Calculated properties

r2SCAN on HSE06 geometries run on Si2N2O (space group Cmc21), Cu on Si's site, charge +1, spin 2, about C1 symmetry, nucleus: Si with 1 O at 1.61 Å and 3 N at 1.71 to 1.74 Å, 3.15 Å from the atom with the most spin, mean of 2 alike (remark: the isotropic part lacks core polarization) finished: Fermi-contact hyperfine coupling a for silicon-29 = 7.60 MHz, anisotropic HF interaction constant b for ²⁹Si (defined by A∥ = a + 2b) = -0.25 MHz
HSE06 on r2SCAN geometries run on a-InGaZnO4 obtained at a quenching rate of 3 K ps⁻¹, O atom (bonded to 1 In, 1 Ga and 2 Zn; 2.52 Å from the defect) at an O vacancy (charge +2; the missing O was bonded to 2 Ga and 2 Zn; nearest metals Ga at 2.1 Å, Zn at 2.2 Å, Zn at 2.3 Å, Ga at 2.3 Å and In at 3.4 Å) (remark: such values missed their lab check; a learned potential made the glass) finished: nuclear quadrupole coupling constant C_Q of ¹⁷O = 1.15 MHz
DFT-LDA run on wurtzite GaN alloyed with Sc at 50% of the cation sites, (0001) film, 0% biaxial strain, one Ga24Sc24N48 SQS (remark: not checked against measurements) finished: longitudinal bulk acoustic wave velocity along the c axis, open circuit = 6.46 km s⁻¹
r²SCAN run on 4H-SiC (space group P63mc), Ge on C's site, 4H polytype, hexagonal (h) C site, charge +2, 2 unpaired electrons (remark: rough, as its electronic state depends on the k-points; the force constants are rough; sensitive to a small gap between the defect's levels) finished: k_stretch(Ge–Si) for the nearest Si = 16.5 eV/Å², k_stretch(Ge–Si) for the 2nd closest Si atom to Ge = 10.8 eV/Å², Ge–Si stretching force constant for the 3rd to 4th nearest Si atoms = 9.8 eV/Å²